DFT (PBEsol) gives monoclinic Mg₃Zn₂CdO₆ (Pm) a MgZnO₂–MgCdO₂ mixing energy (Pm endmembers as reference) of 5.514 meV atom⁻¹.